With TASK on r2SCAN geometries, we obtain for Zn2SnO4 (P4122) doped with Ce on 6.25% of the Sn sites (7.7×10²⁰ cm⁻³) (periodic neutral impurities, r2SCAN lattice of the undoped host, spin-orbit coupling neglected) (remark: not checked against measurements) an E_V(doped) − E_V(undoped) with the host cores aligned of 0.002 eV, an unfolded weight at the valence band edge E_v of 98 %, a percentage contribution of cerium to the valence band maximum (VBM) of 0.6 %, an energy shift of the bottom of the conduction band on doping, with the cores of the host atoms lined up of 0.098 eV, a spectral weight retained by the conduction band edge of 90 % and a proportion of the CBM wavefunction residing on Ce of 3.9 %.
With r2SCAN with a full core hole, we obtain for an O atom (neighbours Zn at 1.88 Å (which has 4 O), Zn at 1.93 Å (4 O), In at 2.07 Å (5 O); 3.32 Å from the defect) at an O vacancy (charge 0; the missing O was bonded to 3 In; nearest metals In at 1.8 Å, In at 1.9 Å, In at 2.3 Å, Zn at 3.1 Å and Zn at 3.2 Å) in amorphous InZnO_x (In/Zn = 1/5) (spectrum broadened by 1 eV, photon energies calibrated using the experimental ZnO peak) (remark: such values missed their lab check; a learned potential made the glass) an oxygen K-edge absorption peak energy (5th of 5 peaks) of 546.9 eV.
Calculations on acac adsorbed on Ir(100) (acac: acetylacetonate) with rev-vdW-DF2 (remark: this method missed its lab check) yield a ΔE_f (vs. CH4(g), H2O(g), H2(g)) of 3.57 eV.
With RPBE, we obtain for bulk diffusion of Re in Mo (remark: the same calculation in r2SCAN missed its lab check) a relative energy of substitutional Re, referenced to the most stable Re state there of 0.00 eV and an energy difference between the substitutional Re–vacancy pair on Mo sites and the most stable state of Re there of 2.61 eV.
Calculations on a Sc atom occupying a Si lattice site in sinoite (disilicon dinitride oxide) (charge state -1) with r2SCAN meta-GGA yield a Bader atomic charge at a single O site (distance to defect centre: 1.9 Å) of -1.50 e, a mean Bader charge on 3 N atoms at 2.0 Å from the defect centre of -2.18 e, a mean Bader charge on 2 Si atoms at 3.0 Å from the defect centre of 3.12 e, a mean Bader charge on 3 Si atoms at 3.1 Å from the defect centre of 3.12 e, a Bader atomic charge at a single N site (distance to defect centre: 3.1 Å) of -2.31 e and a Bader atomic charge at a single Si site (distance to defect centre: 3.2 Å) of 3.11 e.
With PBEsol on r2SCAN geometries, we obtain for interstitial H (1.2 Å outside the electrode's outer plane; nearest its centre are H at 0.0 Å, W at 1.9 Å and W at 1.9 Å) in a stack of W(110)–amorphous HfO2–W(110) junction with O added at an areal density of 6.2 nm⁻² (remark: atoms' shifts narrowly missed their lab check; one small model of the interface; the stack has a lower, rebuilt form) a defect-induced W 4f XPS binding energy shift in the initial-state approximation for the one atom of the lower-valued of 2 types located 1.9 Å from the center of the defect of 0.04 eV, an initial-state W 4f BE shift due to the defect for the atom with the higher of 2 distinct values 1.9 Å from its center of 0.12 eV, a W 4f ΔBE due to the defect (initial state, single atom, r = 2.5 Å from the defect centre) of 0.00 eV, a defect-induced O 1s BE shift without final-state effects (mean of 2 atoms 2.5 Å from the defect center) of -0.02 eV, an O 1s ΔBE due to the defect (initial state, single atom, r = 2.8 Å from the defect centre) of -0.09 eV and a defect-induced O 1s XPS binding energy shift in the initial-state approximation for the one atom of the lower-valued of 2 types located 2.9 Å from the center of the defect of -0.43 eV.
Calculations on an O atom (bonded to 3 Ga and 1 Zn; to 2 Ga and 1 Zn without the defect; 3.37 Å from the defect) at interstitial H (charge +1; as a hydroxyl; nearest metals Ga at 2.3 Å, Ga at 2.8 Å, Ga at 2.9 Å, Zn at 2.9 Å and Ga at 3.1 Å) in amorphous GaZnO_x (Ga/Zn = 5/1) with r2SCAN meta-GGA (remark: not checked against measurements; a learned potential made the glass; without the cell's charged background, about 0.2 eV higher per unit of positive charge; with the core hole its sign may differ) yield an O 1s binding energy shift in the initial-state approximation, relative to the O mean in the pristine film of -0.13 eV and a ΔE_B(O 1s, initial state) with respect to the same site in the defect-free cell of 0.19 eV.
With HSE06 hybrid DFT, we obtain for N_O near the a-HfO2/a-InGa3Zn2O8 interface (d = 0.6 Å from interface 1 into a-InGa3Zn2O8, first shell 1 Ga / 1 Hf / 1 Zn) (remark: one site in one model; a metastable level; the glass itself may hold the carrier; includes a wider rearrangement of the stack; not converged with the cell's size; this method missed its lab check; includes rebonding) a total mass-weighted displacement, +4/+3 of 11.5 amu^½ Å.
With r2SCAN meta-GGA, we obtain for an In atom (bonded to 5 O; to 6 O without the defect; 2.53 Å from the defect) at an O vacancy (charge +2; the missing O was bonded to 1 In and 2 Ga; nearest metals Ga at 1.8 Å, Ga at 2.3 Å, In at 2.5 Å, In at 3.1 Å and In at 3.4 Å) in amorphous InGaO_x (In/Ga = 1/1) (remark: not checked against measurements; a learned potential made the glass; without the cell's charged background, about 0.2 eV higher per unit of positive charge; with the core hole its sign may differ) an In 1s binding energy shift in the initial-state approximation, relative to the In mean in the pristine film of 0.19 eV and a ΔE_B(In 1s, initial state) with respect to the same site in the defect-free cell of 0.33 eV.
Calculations on the aqueous cleavage of the Si-O bond of Si(OH)3-OC2H5 (a cluster model of deposited SiO2) by HF (3 further explicit waters, etchant at 1 mol/L, associative path) with r2SCAN-D4/SMD//B3LYP-D4 (remark: this method missed its lab check; in ωB97M-V/SMD it lies below a neighboring minimum, so is no barrier from that side) yield a ΔG(TS2, 2 H transfers) vs. separated reactants at 25 °C of 33.9 kJ mol⁻¹.
With DD-r2SCAN, we obtain for a Rh atom occupying a Ti lattice site in rutile titanium dioxide (spin-polarized, total moment 1 μB at charge state 0 and 0 μB at charge state -1) (remark: depends on the cell's size) a charge-state transition level (0/1−) referenced to the VBM of 1.29 eV and a charge-state transition level (0/1−) under the CBM of 2.18 eV.
Calculations on the gas-phase ligand exchange Rh(EtCp)(cod) + Al(CH3)3 → Rh(CH3)(cod) + Al(EtCp)(CH3)2 (cod: 1,5-cyclooctadiene) with PBE0-D3(BJ)//ωB97X-D3(BJ) (remark: not checked against measurements) yield an enthalpy change of the reaction at 298 K of 150.5 kJ mol⁻¹.
With HISS, we obtain for As on Ga's site in zinc-blende GaP [F-43m] (net spin 0 μB at charge +2 and 1 μB at charge +1) (remark: the same atoms are lower as another defect; such values missed their lab check) a reorganization energy in charge state +2, from the optimized geometry of charge state +1 of 0.27 eV, a Huang–Rhys factor S for relaxation in charge state +2 from the geometry of charge state +1 of 8.2, an effective vibrational quantum ħΩ at charge +2 along the generalized coordinate Q between charge states +2 and +1 of 32 meV, a reorganization energy in charge state +1, from the optimized geometry of charge state +2 of 0.27 eV, a Huang–Rhys factor S for relaxation in charge state +1 from the geometry of charge state +2 of 8.7 and an effective vibrational quantum ħΩ at charge +1 along the generalized coordinate Q between charge states +2 and +1 of 31 meV.
Calculations on the reaction SiCl4 → SiCl3* + Cl* (dissociative adsorption) on Co(0001) surface, no adsorbates or surface termination groups (cell cross-section 0.84 nm² parallel to the surface) with rev-vdW-DF2//r2SCAN+rVV10 (remark: r2SCAN+rVV10 missed its lab check on barriers) yield a ΔE‡ (from the adsorbed state) of 0.47 eV, a ΔE‡ measured from the infinitely separated reactants of 0.06 eV and an overall reaction barrier, maximum energy rise from any state to a subsequent state of 0.47 eV.
Calculations on a Se atom occupying an O lattice site in monoclinic gallium oxide (charge +3, spin 1/2, on the O site with 3 Ga at a mean 1.91 Å, about C1 symmetry, nucleus: O with 3 Ga at 1.87 to 2.00 Å, 2.57 Å from the atom with the most spin) with PBEsol on HSE06 geometries (remark: this charge is never the stable one) yield a ¹⁷O Fermi contact term of -36.4 MHz, a ¹⁷O anisotropic hfi parameter (A∥ − a)/2 of -24.0 MHz, a nuclear quadrupole coupling constant of ¹⁷O of 3.29 MHz and a Voronoi atomic spin population ρ of 0.155 electrons.
Calculations on the reaction dmap* → CH3N(CH3)CH2C(CH3)O* + H* on Al/Ni-terminated NiAl(110) precovered with 2.4 dmap per nm² (1.64 nm² cell, dmap: 1-dimethylamino-2-propoxide) with RPBE//rev-vdW-DF2 (remark: the layer has a lower arrangement that the search missed; the layer rearranges into a higher form than its reference, and a lower one may exist; it binds differently on the clean surface; the clean surface's cell may differ in width) yield a coverage-induced shift of the transition-state energy from its clean-surface value, both relative to the gas phase of 0.79 eV.
Calculations on ZnTe (F-43m) with Cl on 6.25% of the Te sites (1.1×10²¹ cm⁻³) (periodic array of neutral dopants, at the undoped r2SCAN+rVV10 lattice, no spin-orbit coupling) with HSE06 on r2SCAN geometries (remark: this method missed its lab check) yield a calculated host band gap change from the same number of free electrons alone (jellium countercharge, no dopant atoms) of -0.024 eV.
Calculations on a Li interstitial defect in InAl3P4 [P-43m, No. 215] (ordered compound, μ_i set to the pure elements) with r2SCAN with HSE06 band edges (remark: a lower state may be missing; not checked against measurements) yield a midgap formation energy of -0.56 eV and a preferred defect charge q with the electron chemical potential at mid-gap of 1 e.
With DD-PBE0 on HSE06 geometries, we obtain for B on Si's site next to Ge on Si's site in beta-Si3N4 [P63/m] (charge 0, spin 1/2, about Cs symmetry, nucleus: Si with 4 N at 1.72 to 1.74 Å, 3.5 Å from the atom with the most spin, mean of 2 alike) (remark: the isotropic part lacks core polarization) a ²⁹Si Fermi contact term of 3.78 MHz and a silicon-29 dipolar hyperfine coupling constant (A∥ − A_iso)/2 of -0.41 MHz.
With r2SCAN on HSE06 geometries, we obtain for Mg on Si's site next to Mg on Si's site in 4H-SiC [P63mc] (4H polytype, charge -1, spin 3/2, on the hexagonal site of Si and the quasi-cubic site of Si, about C1 symmetry, nucleus: C with 3 Si at 1.82 to 1.84 Å and 1 Mg at 2.09 Å, 3.24 Å from the atom with the most spin) (remark: in a test radical the isotropic part was over 25% off the all-electron value) an isotropic HFCC for ¹³C of 10.3 MHz and an axial component b of the carbon-13 hyperfine tensor (A∥ = a + 2b) of 3.84 MHz.
With RPBE//r2SCAN+rVV10, we obtain for the etch step (*Ge)SiH2(OH) + HF(g) + H2O(g) → *GeH + H2O(g) + SiH2F(OH)(g) (HF breaking the last Si-Ge back bond, with H2O as the proton's relay) on Ge(111) with a monolayer of H (one on each outermost Ge atom) (computational cell spanning 1.25 nm² in the surface plane) (remark: r2SCAN+rVV10 missed its lab check on barriers) a barrier height ΔE‡ above the adsorbed pre-reaction complex of 1.14 eV, a transition-state energy minus the sum of the isolated reactant energies of 0.65 eV and a reverse activation energy relative to the adsorbed products of 1.73 eV.
With HSE06 on r2SCAN geometries, we obtain for an O atom (bonded to 2 In, 1 Ga and 1 Zn; 2.67 Å from the defect) at interstitial H (charge -1; as a hydroxyl; nearest metals Ga at 2.1 Å, Ga at 2.3 Å, In at 2.4 Å, Zn at 2.7 Å and Zn at 3.2 Å) in amorphous phase of In-Ga-Zn-O with 2:3:1 cation stoichiometry (remark: such values missed their lab check; a learned potential made the glass; the structure isn't a minimum in HSE06; metals trap two of the electrons, and in HSE06 such forms are almost never as stable as charge +1) a ¹⁷O NMR quadrupolar coupling parameter C_Q of 3.59 MHz.
With HSE06 on r2SCAN geometries, we obtain for W interstitial in a-Zr2Al2O7 (lowest-energy site per supercell, averaged over supercells) (remark: not checked against measurements; a learned potential made the glass; an electronic state is unsure) a charge-state transition level (1+/0) referenced to the VBM of 4.11 eV.
Calculations on Au on Zr's site in monoclinic ZrO2 [P21/c] (charge 0, spin 1/2, about C1 symmetry, nucleus: Zr with 7 O at 2.06 to 2.25 Å, 4.77 Å from the atom with the most spin) with DD-PBE0 on HSE06 geometries (remark: this charge is never the stable one; the isotropic part is numerically unsure by about 3 MHz; the isotropic part lacks core polarization) yield a ⁹¹Zr Fermi contact term A_iso of -2.77 MHz.
With RPBE//r2SCAN+rVV10, we obtain for the reaction Hf(NMe2)2* + F* + Ga(NMe2)3(g) → Hf(NMe2)3* + GaF(NMe2)2(g) at a top Hf atom (originally bonded to 6 F; already out on the surface, 6.3 Å from its lattice site) on fluorinated (-111) surface of monoclinic HfO2 with 18.3 F atoms per nm² (rebuilt surface structure, A_cell = 1.31 nm²) (remark: not checked against measurements; includes a rearrangement of the surface; the last uptake includes an O atom's return to its site; the surface has many rebuilt forms, and lower ones may exist; the surface is metastable, as it has a lower form) a reaction energy of ligand uptake of -0.01 eV.
Calculations on Zn_Mo in a-MoN (mean of the per-site values) with r2SCAN meta-GGA (remark: a learned potential made the glass) yield a Bader charge on the Zn atom of 0.84 e, a volume of the Bader basin of Zn of 10.2 Å³, a magnetic moment of Zn of 0 Bohr magnetons and a nearest-neighbor distance of Zn of 2.02 angstrom.
Calculations on a Cu atom (in C5HCuF6O2; bonded to 2 O, and to 3 Si of the surface) of the adsorbed product of the step Si-H* + Cu(hfac)2 → Si-Cu(hfac)* + Hhfac on (2×1)-reconstructed Si(100) surface with each dimer atom capped by one H (adsorbed at a surface density of 0.85 × 10¹⁴ per cm²) with PBEsol ΔSCF on r2SCAN+rVV10 geometries (remark: its lab check passed, but had no case like this; its calibration, in a metal, may not carry over; the product may have lower forms; less sure for a transition metal in a compound) yield a BE(Cu 2p3/2) relative to E_vac of the surface prior to adsorption (single-line experimental calibration) of 937.56 eV.
Calculations on an H atom (neighbours Ga at 1.65 Å (which has 3 O), In at 2.11 Å (5 O); nearest O at 2.69 and 2.76 Å) at an O vacancy holding one H (charge +1; as H on metal; the missing O was bonded to 2 In and 1 Ga; nearest metals Ga at 1.9 Å, In at 2.1 Å, In at 2.7 Å, In at 3.3 Å and In at 3.5 Å) in amorphous InGaO_x (In/Ga = 2/1) with LAK on r2SCAN geometries (remark: such values missed their lab check, which had only other elements; a learned potential made the glass) yield a ²H NMR quadrupolar coupling parameter C_Q of 0.067 MHz and a quadrupolar asymmetry parameter η_Q of 0.17.
With r2SCAN meta-GGA, we obtain for Sr- and W-codoped o-HfO2 (Pca2₁), Sr at 3.12% and W at 3.12% of the cation sublattice (zero stress, one Hf30SrWO64 special quasirandom structure (SQS)) (remark: not checked against measurements) a lattice constant a of 5.264 angstrom, a unit-cell parameter b of 5.045 angstrom and a lattice constant c of 5.077 angstrom.
With r2SCAN meta-GGA, we obtain for an O atom (bonded to 1 In, 1 Ga and 2 Zn; 2.81 Å from the defect) at an O vacancy (charge 0; the missing O was bonded to 2 In, 1 Ga and 1 Zn; nearest metals Ga at 1.6 Å, In at 1.9 Å, Zn at 2.3 Å, In at 2.7 Å and Ga at 3.0 Å) in amorphous phase of In-Ga-Zn-O with 1:1:2 cation stoichiometry (remark: not checked against measurements; a learned potential made the glass; includes a lasting rearrangement of the glass; with the core hole its sign may differ) an O 1s binding energy shift in the initial-state approximation, relative to the O mean in the pristine film of 0.48 eV and a ΔE_B(O 1s, initial state) with respect to the same site in the defect-free cell of 0.10 eV.
Calculations on the gas-phase ion-pair formation e⁻ + AsH(NEt2)2 → As(NEt2)2⁺ + H⁻ + e⁻ with r2SCAN-D4//ωB97X-D3(BJ) (remark: not checked against measurements) yield a reaction threshold energy from thermochemistry at 0 K of 7.62 eV.
Calculations on an O atom (of a hydroxyl; neighbours Ga at 1.89 Å (which has 5 O), Zn at 1.95 Å (4 O); H at 0.968 Å; 0.97 Å from the defect) at interstitial H (charge +1; as a hydroxyl; nearest metals Zn at 2.4 Å, Ga at 2.4 Å, Ga at 2.6 Å, Zn at 2.6 Å and Ga at 2.8 Å) in amorphous GaZnO_x (Ga/Zn = 2/1) with LAK ΔSCF on r2SCAN geometries (remark: a learned potential made the glass; includes a lasting rearrangement of the glass; without the cell's charged background, about 0.2 eV higher per unit of positive charge) yield an O 1s core-level binding energy shift relative to the O average in the defect-free film of 1.06 eV.